{"formula": "Cd2MgSSe2", "sg": "Cmc21", "xc": "r2SCAN+rVV10", "√⟨u_a²⟩ of Mg at 298 K [Å]": 0.127, "Mg rms displacement from equilibrium along b, ⟨u_b²⟩^(1/2), at 298 K [Å]": 0.124, "rms vibrational amplitude of magnesium in the c direction at 298 K [Å]": 0.129, "√⟨u_a²⟩ of Cd at 298 K [Å]": 0.136, "Cd rms displacement from equilibrium along b, ⟨u_b²⟩^(1/2), at 298 K [Å]": 0.140, "rms vibrational amplitude of cadmium in the c direction at 298 K [Å]": 0.148}